{"formula": "amorphous InGaZnO4", "case": "Zn atom (with a share of the trapped electrons; neighbours O at 1.96, 2.03 and 2.05 Å; nearest metal In at 2.67 Å; 1.94 Å from the defect) at an O vacancy holding one H (charge -1; as H on metal; the missing O was bonded to 1 In, 1 Ga and 1 Zn; nearest metals In at 1.8 Å, Zn at 1.9 Å, Ga at 2.1 Å, In at 2.7 Å and In at 3.5 Å)", "xc": "LAK on r²SCAN geometries", "remark": "such values missed their lab check; a learned potential made the glass; it may ionize in a larger cell; metals trap two of the electrons, and in HSE06 such forms are almost never as stable as charge +1", "quadrupole coupling C_Q of ⁶⁷Zn [MHz]": 31.7, "field-gradient asymmetry η": 0.15}
{"formula": "AlN(0001) slab with its topmost Al atoms present as 75% Al–NH2 and 25% Al–NH3", "case": "band of the Al-N stretch of NH3 bonded to Al (mixed with the motion of the slab's own bonds; wag of NH2 bonded to Al; 4 modes per cell), 1.0 nm² supercell", "xc": "DFT (PBEsol)", "remark": "not checked against measurements; the slab has an unscreened polarization field", "infrared intensity (per cell, field normal to the surface) [km/mol]": 6.2}
{"formula": "amorphous SiO2 with 4.1 OH per nm²", "case": "reaction O-H* + InMe3 → O-InMe2* + CH4 (first ligand exchange), 1.45 nm² cell", "xc": "transition-state theory on r²SCAN+rVV10", "remark": "this method missed its lab check on barriers; one patch of a glass that a learned potential made", "log10 of the rate constant of crossing the barrier in s⁻¹ (from the adsorbed state, 100 °C)": 11.3, "log10 of the rate constant of crossing the barrier in s⁻¹ (from the adsorbed state, 200 °C)": 11.6, "log10 of the rate constant of crossing the barrier in s⁻¹ (from the adsorbed state, 300 °C)": 11.8, "log10 of the rate constant of crossing the barrier in s⁻¹ (from the adsorbed state, 400 °C)": 11.9}
{"formula": "amorphous HfO2 surface with an OH density of 6.7 nm⁻²", "case": "tetrakis(dimethylamido)hafnium adsorbed on a full inhibitor layer of (diethylamino)trimethylsilane (bound by SiMe3(NEt2) + H* → SiC3H9* + C4H11N; 2.5 per nm²), 1.19 nm² surface unit cell", "xc": "HSE06-D3(BJ)//r²SCAN+rVV10", "remark": "not checked against measurements; one patch of a glass that a learned potential made", "molecular adsorption energy (negative if bound) [eV]": -1.01}
{"formula": "Si", "case": "In_Si–O_i pair, charge 0, Cs symmetry, local vibrational mode: the 2nd highest of 2, mostly of atoms other than the defect's O", "xc": "r2SCAN meta-GGA", "isotope shift of the harmonic wavenumber (¹⁸O in place of ¹⁶O at the defect's O) [cm-1]": -2.1}
{"formula": "HCl-adsorbed GaN(10-10) (surface density 9.1 HCl nm⁻², no preadsorbed species)", "case": "removal of one surface atom as NH3(g), surface unit cell of 0.99 nm²", "xc": "rev-vdW-DF2//r²SCAN+rVV10", "remark": "not checked against measurements; a rebuilt layer, which a real surface needn't reach; an upper bound", "removal energy (at the easiest site found, with any ligands taken from the surface) [eV]": 0.74}
{"formula": "GaF3(01-12) at its fivefold site", "case": "reaction Ga(NMe2)3* → Ga vacancy + Ga(NMe2)3(g) at a top Ga atom (originally bonded to 5 F), surface unit cell of 2.01 nm²", "xc": "r²SCAN+rVV10", "remark": "not checked against measurements; a state may be metastable", "desorption energy of the etch product [eV]": 5.11}
{"formula": "B-doped (10-12)[1-210] symmetric tilt GB in hcp Ru", "case": "replacing Ru at the most open boundary site, coverage of one solute atom per 0.69 nm²", "xc": "r2SCAN meta-GGA", "remark": "this method missed its lab check; the solute relaxes over 1 Å off that site", "segregation energy from an interstitial site in bulk Ru (negative if bound) [eV]": 0.96}